Computed values

O migration by the interstitial mechanism in WN (space group Pm-3m) (at rest O takes a site of N and pushes that atom out, under 1 bar each of H2O and H2, as if the solution stayed dilute and no compound formed) was studied in r²SCAN+rVV10 + harmonic transition-state theory on rescaled r²SCAN geometries and vibrations (remark: not checked against measurements; the lowest interstitial has a host atom off its site, which may take a high barrier to reach; in the undisturbed crystal it would dissolve less, bind to vacancies much more strongly and perhaps move faster; one hop wasn't confirmed by a DFT saddle, so a barrier may be higher; a lower path may have been missed; reaching this path from the most stable site may cost more), where its log₁₀[Φ/(atoms m⁻¹ s⁻¹)] at 100 °C equals -59.2 and its log₁₀[Φ/(atoms m⁻¹ s⁻¹)] at 400 °C equals -23.8.
Within r²SCAN+rVV10 + harmonic transition-state theory on rescaled r²SCAN geometries and vibrations, B_i migration in vanadium aluminum carbide V2AlC (space group P63/mmc) (direction of maximum diffusivity, lying in (001), in 1 bar B2H6 + 1 bar H2, extrapolated from the dilute limit ignoring compound formation) (remark: not checked against measurements) is found to have a log₁₀[Φ/(atoms m⁻¹ s⁻¹)] at 100 °C of -5.6, a log₁₀[Φ/(atoms m⁻¹ s⁻¹)] at 400 °C of 9.1 and a log₁₀[Φ/(atoms m⁻¹ s⁻¹)] at 800 °C of 16.0.
Within PBEsol + harmonic transition-state theory on rescaled r²SCAN geometries and vibrations, Cl_i migration in RuTi intermetallic (space group Pm-3m) (Cl2 atmosphere at 1 bar, treated as a dilute solid solution with no compound precipitation) (remark: not checked against measurements) is found to have a log₁₀[Φ/(atoms m⁻¹ s⁻¹)] at 100 °C of -63.7, a log₁₀[Φ/(atoms m⁻¹ s⁻¹)] at 400 °C of -27.5 and a log₁₀[Φ/(atoms m⁻¹ s⁻¹)] at 800 °C of -10.6.
Br_i migration in titanium aluminum nitride TiAlN2 (space group I41/amd) (Br on the N site with that N atom displaced, fastest direction, in the (001) plane, 1 bar Br2, dilute limit, no compound formation) was studied in r²SCAN+rVV10 + harmonic transition-state theory on rescaled r²SCAN geometries and vibrations (remark: not checked against measurements; the small cell strains the interstitial, raising its energy; the small cell strains the saddle, raising its energy; one saddle of the network is mostly a move of host atoms, with an assumed prefactor; a lower path may have been missed), where its log₁₀[Φ/(atoms m⁻¹ s⁻¹)] at 100 °C equals -173.6, its log₁₀[Φ/(atoms m⁻¹ s⁻¹)] at 400 °C equals -88.9 and its log₁₀[Φ/(atoms m⁻¹ s⁻¹)] at 800 °C equals -49.6.
Within RPBE + harmonic transition-state theory on rescaled r²SCAN geometries and vibrations, H_i migration in molybdenum silicide MoSi2 (space group I4/mmm) (without tunneling correction, along the fastest diffusion direction, parallel to the (001) plane, p(H2) = 1 bar, dilute-solution approximation, compound formation ignored) (remark: not checked against measurements) is found to have a log₁₀[Φ/(atoms m⁻¹ s⁻¹)] at 100 °C of -3.6, a log₁₀[Φ/(atoms m⁻¹ s⁻¹)] at 400 °C of 6.7 and a log₁₀[Φ/(atoms m⁻¹ s⁻¹)] at 800 °C of 11.4.
F_i migration in titanium boride TiB2 (space group P6/mmm) (along the fastest axis, which lies in the (001) plane, F2 pressure of 1 bar, dilute-solution approximation, ignoring compound phases) was studied in RPBE + harmonic transition-state theory on rescaled r²SCAN geometries and vibrations (remark: not checked against measurements), where its log₁₀[Φ/(atoms m⁻¹ s⁻¹)] at 100 °C equals -53.4, its log₁₀[Φ/(atoms m⁻¹ s⁻¹)] at 400 °C equals -21.6 and its log₁₀[Φ/(atoms m⁻¹ s⁻¹)] at 800 °C equals -6.8.
Within RPBE + harmonic transition-state theory on rescaled r²SCAN geometries and vibrations, Cl_i migration in titanium nitride Ti2N (space group P42/mnm) (parallel to [001], the direction of highest diffusivity, in Cl2 gas at 1 bar, treated as a dilute solid solution with no compound phases, at equilibrium Cl replaces one N and pushes it off its site) (remark: not checked against measurements; the lowest interstitial has a host atom off its site, which may take a high barrier to reach; in the undisturbed crystal it would dissolve less, bind to vacancies more strongly and perhaps move faster; one saddle of the network is mostly a move of host atoms, with an assumed prefactor; reaching this path from the most stable site may cost more) is found to have a log₁₀[Φ/(atoms m⁻¹ s⁻¹)] at 100 °C of -15.5, a log₁₀[Φ/(atoms m⁻¹ s⁻¹)] at 400 °C of -1.0 and a log₁₀[Φ/(atoms m⁻¹ s⁻¹)] at 800 °C of 5.8.
Cl_i migration in titanium carbide TiC (space group Fm-3m) (ground state Cl on a C site with the C atom pushed out, 1 bar Cl2, dilute limit, no compound formation) was studied in r²SCAN+rVV10 + harmonic transition-state theory on rescaled r²SCAN geometries and vibrations (remark: not checked against measurements; the lowest interstitial has a host atom off its site, which may take a high barrier to reach; the small cell strains the saddle, raising its energy; a lower path may have been missed), where its log₁₀[Φ/(atoms m⁻¹ s⁻¹)] at 100 °C equals -113.5, its log₁₀[Φ/(atoms m⁻¹ s⁻¹)] at 400 °C equals -54.5 and its log₁₀[Φ/(atoms m⁻¹ s⁻¹)] at 800 °C equals -27.1.
Br_i migration in titanium silicide TiSi (space group Pnma) (Br on the Si site with that atom kicked out in the ground state, along the fastest diffusion direction, [010], HBr and H2 at 1 bar each, assuming a dilute solution and no compound formation) was studied in r²SCAN + harmonic transition-state theory (remark: not checked against measurements; the lowest interstitial has a host atom off its site, which may take a high barrier to reach; in the undisturbed crystal it would dissolve less, bind to vacancies more strongly and perhaps move faster; the small cell strains the interstitial, raising its energy; the small cell strains the saddle, raising its energy; one saddle of the network is mostly a move of host atoms, with an assumed prefactor; reaching this path from the most stable site may cost more), where its log₁₀[Φ/(atoms m⁻¹ s⁻¹)] at 100 °C equals -99.7, its log₁₀[Φ/(atoms m⁻¹ s⁻¹)] at 400 °C equals -47.9 and its log₁₀[Φ/(atoms m⁻¹ s⁻¹)] at 800 °C equals -23.8.
Within PBEsol + harmonic transition-state theory on rescaled r²SCAN geometries and vibrations, F_i migration in tantalum boride TaB2 (space group P6/mmm) (along the fastest axis, which lies in the (001) plane, F2 pressure of 1 bar, dilute-solution approximation, ignoring compound phases) (remark: not checked against measurements; the real crystal is probably full of vacancies, unlike this ideal one) is found to have a log₁₀[Φ/(atoms m⁻¹ s⁻¹)] at 100 °C of -36.0, a log₁₀[Φ/(atoms m⁻¹ s⁻¹)] at 400 °C of -12.1 and a log₁₀[Φ/(atoms m⁻¹ s⁻¹)] at 800 °C of -1.0.
Within PBEsol + harmonic transition-state theory on rescaled r²SCAN geometries and vibrations, C migration by the interstitial mechanism in Ta2N (space group P-31m) (at rest C takes a site of N and pushes that atom out, in the fastest direction, within the (001) plane, under 1 bar each of CH4 and H2, as if the solution stayed dilute and no compound formed) (remark: not checked against measurements; the lowest interstitial has a host atom off its site, which may take a high barrier to reach; in the undisturbed crystal it would dissolve less, bind to vacancies more strongly and perhaps move faster; reaching this path from the most stable site may cost more) is found to have a log₁₀[Φ/(atoms m⁻¹ s⁻¹)] at 100 °C of -25.9.
P migration by the interstitial mechanism in TaN (space group P-62m) (at rest P takes a site of N and pushes that atom out, in the fastest direction, along [001], under 1 bar each of PH3 and H2, as if the solution stayed dilute and no compound formed) was studied in r²SCAN + harmonic transition-state theory (remark: not checked against measurements; the small cell strains the interstitial, raising its energy; the small cell strains the saddle, raising its energy; one saddle of the network is mostly a move of host atoms, with an assumed prefactor; a lower path may have been missed), where its log₁₀[Φ/(atoms m⁻¹ s⁻¹)] at 100 °C equals -106.4, its log₁₀[Φ/(atoms m⁻¹ s⁻¹)] at 400 °C equals -49.1 and its log₁₀[Φ/(atoms m⁻¹ s⁻¹)] at 800 °C equals -22.4.